We ran rev-vdW-DF2 on SnSeTe (P-3m1) (on the lattice of TiSeTe) and found that its average DOS within approximately ±0.2 eV of the Fermi level is 0.436 states/eV per atom.

We ran HSE06 on YTi2Fe3 (P4/mmm) and found that its elastic stiffness c33 is 336.8 GPa, its elastic stiffness c44 is 87.42 GPa, its Poisson's ratio from the Hill-averaged bulk and shear moduli is 0.234, its longitudinal sound velocity vl (polycrystalline) is 6.606 km/s, its S-wave velocity of the polycrystalline material is 3.893 km/s and its ΘD (elastic) is 529.4 K.

We ran HSE06 on molybdenum diarsenide (C2/m) (+4.5% uniaxial strain along [001]) and found that its calculated E_gap is 0.00 eV. In the lab, unstrained MoAs2 (C2/m) shows a band gap of 0 eV (a metal, no gap).

When Zr2Pt2Se7Te (P3m1) (+1.5% uniaxial strain along [1-100], other dimensions held) is calculated with r2SCAN+D3(BJ), the minimum optical phonon frequency ω_min at the Γ point (imaginary modes negative) is 17.87 cm⁻¹.

When HfTaC2 (R-3m) is calculated with r2SCAN-L, the average DOS within approximately ±0.2 eV of the Fermi level is 0.281 states/eV per atom and the Fermi-surface average of vF is 7.396 10⁵ m/s.

We ran r2SCAN on YGaSi2 (P4/mmm) and found that its density ρ is 4.869 g cm⁻³, its average nearest-neighbor distance is 2.951 Å, its unit-cell parameter a is 4.208 Å, its lattice parameter c is 4.137 Å and its Si-site bond length averaged over the 12 nearest neighbours is 2.959 Å.

We ran PBEsol on indium monotelluride (Immm) and found that its ω_max(Γ) of the simulation cell is 161.2 cm⁻¹.

When HfPtSi (F-43m) is calculated with MACE-MPA-0 (machine-learned potential) (remark: without LO-TO splitting), the highest phonon wavenumber at q = 0 (without LO–TO splitting) is 274 cm⁻¹.

We ran MACE-MPA-0 (machine-learned potential) on K2NiF4-type dicalcium silicate (+1% biaxial strain in the (100) plane) and found that its strain-induced change in total energy is 2.081 meV atom⁻¹ and its average in-plane stress (σxx + σyy)/2 (tensile > 0) is 2.985 GPa.

When CsO2F2 (C2/m) is calculated with PBEsol, the cell volume per atom is 25.7 Å3/atom.

We ran HISS on GaAl3N2Sb2 (Cmm2) (remark: without LO-TO splitting) and found that its highest phonon wavenumber at q = 0 (without LO–TO splitting) is 772 cm⁻¹.

We ran r2SCAN on Y5LaN6 (C2/m) and found that its La-site bond length averaged over the 6 nearest neighbours is 2.554 Å.